Calculated properties

Task: estimate the DFT-r2SCAN result for NbMnB4 [P6/mmm, hexagonal].
Answer: unscreened plasma frequency 5.72 eV, RMS Fermi velocity 6.23 ×10⁵ m/s, ρ_0λ product 9.75 ×10⁻¹⁶ Ω m², lowest free-carrier plasma energy 5.47 eV, maximum plasma frequency 5.84 eV and product of resistivity and electron mean free path along the most favourable axis 9.32 ×10⁻¹⁶ Ω m²

Q: What does DFT-r2SCAN give for HgNi2S3 [P-3m1, trigonal]?
A: The unscreened plasma frequency is 2.40 eV, the RMS Fermi velocity is 4.68 ×10⁵ m/s, the ρ_0λ product is 42.6 ×10⁻¹⁶ Ω m², the lowest free-carrier plasma energy is 2.16 eV, the maximum plasma frequency is 2.51 eV and the product of resistivity and electron mean free path along the most favourable axis is 38.2 ×10⁻¹⁶ Ω m².